r2SCAN+rVV10 run on MgZrIrTl [F-43m] finished: E_f = -0.34 eV/atom